DFT results

At the PBEsol level, ZnSnN2 (#160) shows a shear modulus (Hill average) of 59.98 GPa, a Young's modulus (Hill average) of 157.6 GPa, an elastic constant C11 of 254.3 GPa, an elastic constant C12 of 108.2 GPa, an elastic constant C13 of 76.35 GPa and an elastic constant C33 of 241.9 GPa.
According to PBEsol, InAl3O6 (#146) has a bulk modulus of 214 GPa.
According to PBEsol, AgCd (Pm-3m) has a bulk modulus of 95 GPa.
According to PBEsol, TiPtNi2Si4 (Pm) has a volume of 13.9 Å³/atom.
According to SevenNet-0 (machine-learned potential), AuPdIn (#194) has a formation energy of -0.36 eV/atom.
At the PBE level, SiGeO4 (P21) (+3% biaxial strain in the (001) plane) shows a longest distance from Si to its first shell of neighbours of 1.639 Å and a strain normal to the (001) plane of -1.277 %.
According to LDA, W2Mo2Se7Te (#6) (-1.5% biaxial strain in the (100) plane) has a calculated smallest direct gap of 1.204 eV.
At the PBEsol level, B2 GdCd (on the lattice of GdMg) shows a mean distance to the nearest neighbour of 3.273 Å and a mean distance from the Cd site to its 8 nearest neighbours of 3.273 Å.
According to PBE, CuCd4As3 (#187) has a density of states within about 0.2 eV of the Fermi level of 0.332 states/eV per atom.
At the PBEsol level, BaSrTi2O6 (#107) (+3% uniaxial strain along [100]) shows a volume of 12.4 Å³/atom.
According to r2SCAN, NaGaTe2 (#140) (on the lattice of NaInTe2) has a calculated band gap of 0.52 eV.
According to PBEsol, Ge3Sn3N8 (#174) has a volume of 14.2 Å³/atom.
At the SevenNet-0 (machine-learned potential) level, BeMg3Hg3Te7 (R3m) shows a bulk modulus of 35 GPa.
According to PBEsol, InScO3 (#167) has a volume of 12.2 Å³/atom.
According to PBEsol, SrBaMn2O5 (#47) has a volume of 12.8 Å³/atom.
At the HSE06 level, Cd2SeTe (#156) (+1.6% biaxial strain in the (0001) plane) shows a calculated smallest direct gap of 1.171 eV.